{"formula": "diffusion of the Al vacancy along the Σ5 (310)[001] symmetric tilt grain boundary in CsCl-type RuAl", "xc": "PBEsol", "remark": "not checked against measurements; not relaxed in its magnetic state", "E_segr vs the same defect in bulk RuAl (<0 = bound) [eV]": -1.12}